Formula, Space group, Case, Theory, Calculated electronic band gap [eV]
tetragonal ScZr₄Cu, "P4/mmm, no. 123", "(110)-oriented surface, 8.9 Å film", HSE06 hybrid DFT, 0.00